| Formula | Space group | Case | Method | Remark | Calculated band gap [eV] | experiment |
|---|---|---|---|---|---|---|
| Al2Ga3InN6 | C222, no. 21 | -3% biaxial strain in (001), no Poisson relaxation | GW (G0W0 from PBEsol) | - | 3.35 | - |
| AgIrW2 | Pmm2, no. 25 | at p = 4 GPa | DFT-r2SCAN | - | 0.00 | - |
| Ta2W3Mo2 | R-3m | +2% biaxial strain in the (0001) plane, other dimensions held | HSE12s | - | 0.00 | - |
| ordered Na0.75Li0.25Se | Amm2, no. 38 | - | HSE12s | - | 2.33 | - |
| Al3As4Ga2N | R3m, no. 160 | - | PBE0-1/3 | - | 1.30 | - |
| O2Sc | P42/mnm, no. 136 | - | HISS | - | 0.00 | - |
| ordered Ba0.5Sr0.5Tl2Se2 | P2/m, no. 10 | constrained to the BaSrTl4S4 lattice | DFT (LDA) | - | 1.10 | - |
| C14H4S12 | P-1, no. 2 | at p = 4 GPa | HSE06+D3 | - | 1.61 | - |
| NiOZr3 | Cmcm, no. 63 | uniaxial strain ∥ [100]: -0.5% | PBEsol+DMFT | - | 0.00 | - |
| thiourea (CH4N2S) phase VI | Pnma, no. 62 | at p = 1.5 GPa | HISS | - | 4.75 | - |
| Ni8W | I4/mmm, no. 139 | - | DFT-HSE06 | - | 0.00 | - |
| Br6CdCrK | P312, no. 149 | +1% biaxial strain in (0001), no Poisson relaxation | DD-PBE0 | - | 4.14 | - |
| BaCaTi2O6 | Pmm2 | -2.4% biaxial strain in the (100) plane | GW (G0W0 from r2SCAN) | - | 3.62 | - |
| ZrNb2ReS8 | P3m1 | - | HSE06+D3(BJ) | - | 0.00 | - |
| Hg3Se3Te4Zn4 | R3m, no. 160 | (0001) in-plane biaxial strain of +2% | DFT-r2SCAN | - | 0.00 | - |
| In2Pu | Cmmm, no. 65 | (100) in-plane biaxial strain of +2.25% | DFT-r2SCAN | not the ground state; doubtful: it relaxed to a cell whose proportions differ from the given one's by over 8% | 0.00 | - |
| Mg2O6SbY | R3, no. 146 | strained +2.4% in shear between [0001] and [1-100] | HSEsol | - | 5.23 | - |
| Ag3AlS4 | Fmm2, no. 42 | - | DFT-HSE06 | - | 0.00 | - |
| ordered IrGa0.2Al0.8 | P4/mmm, no. 123 | - | vdW-DF3-opt2 | - | 0.00 | - |
| AlAsB5P5 | P3m1, no. 156 | - | DFT-HSE06 | - | 0.47 | - |
| CuPt12Re3 | P4/mmm, no. 123 | strained +3% in shear between [001] and [100] | DFT-PBEsol | - | 0.00 | - |
| Hg5Se4Te | P3m1 | -0.5% uniaxial strain along [0001] | HSE03 | - | 0.00 | - |
| LaNi2Sb2 | I4/mmm | - | r2SCAN+SOC | - | 0.00 | - |
| AgCdPd2 | Fm-3m, no. 225 | - | LDA (VWN) | - | 0.00 | - |
| Cu6PbPt | P-6m2, no. 187 | - | TPSS | - | 0.00 | - |
| AgAl5Cu4 | P4/mmm, no. 123 | uniaxial strain ∥ [110]: -1.2% | HSEsol | - | 0.00 | - |
| AsCo2Ni9 | P4/mmm, no. 123 | (001) in-plane biaxial strain of -0.8% | v2-sregTM | - | 0.00 | - |
| ordered Mg0.25Cd0.25Zn0.5S | R3m, no. 160 | - | DFT-r2SCAN | - | 2.17 | - |
| FeB-type GeZr | - | (001) in-plane biaxial strain of -1.5% | DFT-r2SCAN | - | 0.00 | unstrained GeZr (Pnma): band gap 0 eV (metallic, no gap) |
| GePtZn2 | P63/mmc, no. 194 | (0001) in-plane biaxial strain of +3% | DFT-HSE06 | - | 0.00 | - |
| Bi2Si3O9 | P63/m | -1.5% biaxial strain in the (10-10) plane | B3PW91 | - | 5.33 | - |
| B3CTi4 | Pm-3m, no. 221 | constrained to the Hf4B3C lattice | MS2 | - | 0.00 | - |